With PBEsol, we obtain for a slab cut parallel to the (112̄0) plane of Ga₄BP₄Sb (thickness t ≈ 8 Å (ordered-cell indices)) an ionization energy of 4.82 eV. Calculations on a neutral I vacancy (site 2 of 4) in a sheet of ZrTiI4 (36-atom cell) with HSE06 yield an ionization energy of 4.35 eV. Calculations on the InGa₃AsSb₃(112̄0) surface in No. 160 (film thickness 10.8 Å) with HISS (remark: doubtful: this k-mesh is coarse for a metal) yield an ionization energy of 5.17 eV. Calculations on the Cs₂MgCl₄(100) surface in No. 139 (film thickness 12.6 Å) with N12-SX yield an ionization energy of 6.45 eV. Calculations on the ScInGa₂N₄(010) surface in No. 12 (film thickness 6.3 Å) with HSE06 yield an ionization energy of 4.88 eV. With r2SCAN, we obtain for the BaIn₂Te₄(100) surface in No. 97 (film thickness 4.2 Å) an ionization energy of 5.62 eV. Calculations on an atomically thin sheet of Ga₆Te₄SeS in No. 8 (1L) with rev-vdW-DF2 (remark: doubtful) yield an ionization energy of 5.30 eV. With TM, we obtain for the NaBH₃(010) surface in No. 2 (film thickness 12.7 Å) an ionization energy of 4.81 eV. With r2SCAN, we obtain for a slab cut parallel to the (112̄0) plane of V₃PO₇ (thickness ≈ 8 Å, indices referred to the ordered cell, Mn substituted for the outermost V) an ionization energy of 4.45 eV. Calculations on a sheet of Ga2TeSe in P3m1 (3 layers) with rev-vdW-DF2 (remark: doubtful) yield an ionization energy of 4.71 eV. Calculations on the In₂Al₂BAs₅(112̄0) surface in No. 160 (film thickness 8.0 Å) with HSE06 yield an ionization energy of 5.44 eV. With HISS, we obtain for the perovskite NaCoF₃(001) surface (film thickness 10.7 Å) (remark: not the ground state) an ionization energy of 7.77 eV. Calculations on the Ga₃Al₂N₂As₃(112̄0) surface in No. 160 (film thickness 3.7 Å) with r2SCAN yield an ionization energy of 5.75 eV. With r2SCAN, we obtain for the CuHgInTe₃(010) surface in No. 8 (film thickness 4.4 Å) an ionization energy of 4.89 eV. With LDA, we obtain for the SnGe₄Se₂Te₃(112̄0) surface in No. 160 (film thickness 8.3 Å) an ionization energy of 4.88 eV. Calculations on the CaZnSi(112̄0) surface in No. 194 (film thickness 10.4 Å) with r2SCAN yield an ionization energy of 4.04 eV.